Computed values

With WC, we obtain for AgInGeS4 in No. 82 a formation energy from the elements of -0.40 eV atom⁻¹.
Calculations on rhombohedral Ga$_3$AuZr$_2$ in #166 with mBEEF (remark: doubtful: it includes the strain energy of another functional's geometry) yield a formation energy from the elements of -0.67 eV atom⁻¹.
With PBEsol, we obtain for Sr2CoAl in R3m a formation energy from the elements of -0.02 eV atom⁻¹.
With BEEF-vdW, we obtain for monoclinic In$_3$BN$_2$Sb$_2$ in #6 (remark: doubtful: it includes the strain energy of another functional's geometry) a formation energy from the elements of 0.11 eV atom⁻¹.
Calculations on hexagonal AgCuAl$_2$O$_4$ in #187 with SevenNet-l3i5 (machine-learned potential) yield a formation energy from the elements of -2.02 eV atom⁻¹.
Calculations on tetragonal Ir$_2$Si$_3$ in #116 with r²SCAN yield a formation energy from the elements of -0.36 eV atom⁻¹.
Calculations on BaLaAlO4 in I4mm with PBEsol yield a formation energy from the elements of -3.20 eV atom⁻¹.
Calculations on tetragonal AgAuMn in #107 with RPA@PBEsol (remark: doubtful: it includes the strain energy of another functional's geometry) yield a formation energy from the elements of -0.13 eV atom⁻¹.
With PBEsol, we obtain for monoclinic NiRu$_4$Ge$_5$ in #12 a formation energy from the elements of -0.21 eV atom⁻¹.
Calculations on tetragonal ordered NiMoSi$_{1.5}$Ge$_{0.5}$ in #99 with BEEF-vdW yield a formation energy from the elements of -0.12 eV atom⁻¹.
With optPBE-vdW, we obtain for monoclinic BiScNa$_2$Se$_2$S$_2$ in #10 a formation energy from the elements of -1.29 eV atom⁻¹.
With optB88-vdW, we obtain for tetragonal GeCO$_4$ in #82 (remark: doubtful: it includes the strain energy of another functional's geometry) a formation energy from the elements of -1.29 eV atom⁻¹.
With rev-vdW-DF2, we obtain for hexagonal Pb$_4$SiC$_3$ in #187 a formation energy from the elements of 1.79 eV atom⁻¹.
With PET-OMat-S (machine-learned potential), we obtain for tetragonal Pt$_9$MnNb$_2$ in #123 a formation energy from the elements of -0.55 eV atom⁻¹.
With r²SCAN, we obtain for tetragonal ordered Sr$_{0.5}$Ba$_{0.5}$NbO$_3$ in #123 a formation energy from the elements of -3.16 eV atom⁻¹.
Calculations on triclinic ordered CdAs$_{0.75}$P$_{1.25}$ in #1 with PBEsol yield a formation energy from the elements of -0.07 eV atom⁻¹.
With PBEsol, we obtain for cubic CoCr$_3$ in #223 a formation energy from the elements of 0.03 eV atom⁻¹.
Calculations on NbZrW2C4 in Imma (Imma order with 46% unlike pairs) with PBEsol yield a formation energy from the elements of -0.37 eV atom⁻¹.
Calculations on monoclinic W$_8$NbTa$_2$ in #12 with PBEsol yield a formation energy from the elements of -0.08 eV atom⁻¹.
Calculations on AlBrI2 in P-1 with LDA (remark: doubtful: it includes the strain energy of another functional's geometry) yield a formation energy from the elements of -1.08 eV atom⁻¹.
With PET-OMat-S (machine-learned potential), we obtain for rhombohedral IrFe$_3$Si$_4$ in #146 a formation energy from the elements of -0.52 eV atom⁻¹.
With PBEsol, we obtain for trigonal MgBa$_2$Sb$_2$ in #164 a formation energy from the elements of -0.69 eV atom⁻¹.
Calculations on hexagonal GaMnWC in #187 with rev-vdW-DF2 (remark: doubtful: it includes the strain energy of another functional's geometry) yield a formation energy from the elements of -0.08 eV atom⁻¹.
With r²SCAN, we obtain for Ca2MoO5 in C2 a formation energy from the elements of -2.84 eV atom⁻¹.
Calculations on rhombohedral NbBi$_2$CaO$_6$ in #146 with HSE06 (remark: doubtful: it includes the strain energy of another functional's geometry) yield a formation energy from the elements of -1.98 eV atom⁻¹.
Calculations on monoclinic ordered Hf$_2$NiAs$_{0.75}$P$_{0.25}$ in #8 with r²SCAN+rVV10 (remark: doubtful: it includes the strain energy of another functional's geometry) yield a formation energy from the elements of -0.92 eV atom⁻¹.
Calculations on NbWRuCo<sub>5</sub> in Pmm2, orthorhombic with TPSS (remark: doubtful: it includes the strain energy of another functional's geometry) yield a formation energy from the elements of -0.09 eV atom⁻¹.
With MS0, we obtain for tetragonal ordered MnFe$_2$Si$_{0.5}$Ge$_{0.5}$ in #123 (remark: doubtful: it includes the strain energy of another functional's geometry) a formation energy from the elements of -0.24 eV atom⁻¹.
With PBEsol, we obtain for tetragonal Ga$_2$Hf$_6$C in #123 a formation energy from the elements of -0.40 eV atom⁻¹.
Calculations on rhombohedral AlCu$_2$Ba in #166 with PBEsol yield a formation energy from the elements of -0.19 eV atom⁻¹.
With r²SCAN, we obtain for monoclinic Cu$_3$Ag$_7$ in #12 a formation energy from the elements of 0.06 eV atom⁻¹.
With PET-OMat-S (machine-learned potential), we obtain for tetragonal Al$_4$FeCr$_3$ in #123 (remark: not the ground state) a formation energy from the elements of -0.09 eV atom⁻¹.